Simulation summary

When tetragonal Ca2MnCu3As4 (space group P-4m2) is calculated with r2SCAN meta-GGA, the nearest-neighbour bond length d(Cu–As) is 2.38 Å, the nearest-neighbour bond length d(Mn–As) is 2.54 Å and the nearest-neighbour bond length d(Ca–Cu) is 3.20 Å.
When NaTl2InF6 (space group Fm-3m) is calculated with r2SCAN meta-GGA, the average Na Bader charge is 0.90 e, the average Tl Bader charge is 0.89 e, the average In Bader charge is 2.17 e and the average F Bader charge is -0.81 e.
When tetragonal ordered CaAu2In0.5Al1.5 (space group P-4m2) is calculated with r2SCAN meta-GGA, the interband imaginary permittivity ε″ at 3 eV is 5.4 and the interband imaginary permittivity ε″ at 5 eV is 5.6.
When orthorhombic RbSH·H2O (space group Cmc21) is calculated with r2SCAN+rVV10, the electron effective mass m_n* (density of states) is 0.41 m_0, the effective density of states in the conduction band at 300 K is 6.6e+18 cm⁻³, the energy separation to the next conduction band is 1.38 eV, the hole effective mass is 3.8 m_0, the hole density-of-states effective mass is 4.1 m_0 and the valence band effective density of states N_v at 300 K is 2e+20 cm⁻³.
We ran r2SCAN meta-GGA on monoclinic Sc2W3O12 (scandium tungstate) (space group P2/c) and found that its per-atom electron population of the occupied Sc(3d) states is 1.1, its mean energy of the filled scandium 3d states measured from the valence band edge is -2.89 eV, its per-atom electron population of the occupied W(5d) states is 3.0, its mean energy of the filled tungsten 5d states measured from the valence band edge is -4.00 eV, its per-atom electron population of the occupied O(2p) states is 4.8 and its mean energy of the filled oxygen 2p states measured from the valence band edge is -2.28 eV.
When trigonal InGeS3 (space group P-31m) is calculated with GW (G0W0@r2SCAN), the theoretical band gap E_g is 2.17 eV.
When tetragonal AgHg2InSe4 (space group I-42m) is calculated with r2SCAN+rVV10, the per-atom electron population of the occupied In(5p) states is 1.6, the per-atom electron population of the occupied Se(4p) states is 4.8 and the Se 4p-band center vs. E_F (occupied states) is -2.73 eV.
When TaCo2B (space group P21/c) is calculated with r2SCAN meta-GGA, the ħω_p is 1.02 eV, the Fermi-surface rms average of v_F is 1.16 ×10⁵ m/s, the ρ_0λ product is 59.6 ×10⁻¹⁶ Ω m², the minimum plasma energy ħω_p is 0.94 eV, the ħω_p (max) is 1.07 eV and the resistivity–mean free path product along the best axis is 54.0 ×10⁻¹⁶ Ω m².
When recoil-free γ-ray resonance absorption by iridium-193 in tetragonal V4Rh4Ir5 (space group I4/m) is calculated with r2SCAN meta-GGA, the ⟨δ⟩ relative to Ir metal is 1.03 mm/s.
When tetragonal Sr2Zn4InGe3 (space group P-4m2) is calculated with r2SCAN meta-GGA, the small-sphere absorption in water over the 400–700 nm range is 11 μm²/μm³ and the small-sphere absorption in water over the 700–1350 nm range is 6.9 μm²/μm³.
When Ti2Pt2Cu2InAl (space group P-4m2) is calculated with r2SCAN meta-GGA, the principal component of the electric field gradient at the copper site is -0.97 ×10²¹ V/m², the asymmetry parameter of the electric field gradient at Cu is 0.37, the unsigned quadrupole coupling constant (QCC) of Cu is 5.14 MHz, the highest pure quadrupole resonance frequency of copper is 2.63 MHz, the principal component of the electric field gradient at the indium site is 2.14 ×10²¹ V/m² and the asymmetry parameter of the electric field gradient at In is 0.00.
We ran r2SCAN shifted to the HSE06 gap on triclinic Tl3MnSb2S6 (space group P-1) and found that its theoretical absorption onset energy minus bandgap is 0.27 eV, its direct absorption onset at α = 10 μm⁻¹ is 1.97 eV, its α_dir(589 nm) is 16 per μm and its photovoltaic efficiency limit of a 0.5 μm film from direct optical transitions is 13.3 %.